Simulation summary

compound; symmetry; system; functional; ionization potential [eV]
Zn5Ga12O2N14; Pnnm; (010) surface; r2SCAN; 4.48
iron tetrafluoride; I41md; (110) surface; r2SCAN; 9.54